{"formula": "Br6 K3 Na2 Tl1", "sg": "C2/m", "xc": "r2SCAN+rVV10", "volume [Å³ per atom]": 32.1}
{"formula": "Cs1 Te4 Y1", "sg": "P4/nbm", "xc": "r2SCAN+rVV10", "volume [Å³ per atom]": 36.8}
{"formula": "Ga1 Sc5", "sg": "Cmmm", "xc": "r²SCAN", "volume [Å³ per atom]": 22.5}
{"formula": "Hf1 P2 Sr1", "sg": "R-3m", "xc": "r²SCAN", "volume [Å³ per atom]": 22.7}
{"formula": "K1 O7 Se1 V2", "sg": "Pnma", "xc": "r2SCAN+U", "volume [Å³ per atom]": 15.6}
{"formula": "O12 Pu2 S3", "sg": "C2/c", "xc": "r2SCAN+U", "volume [Å³ per atom]": 18.5}
{"formula": "As2 Na8 Te1", "sg": "Immm", "xc": "r2SCAN+rVV10", "volume [Å³ per atom]": 24.4}
{"formula": "Au1 Mg3 Rh1", "sg": "Cmcm", "xc": "r²SCAN", "volume [Å³ per atom]": 16.9}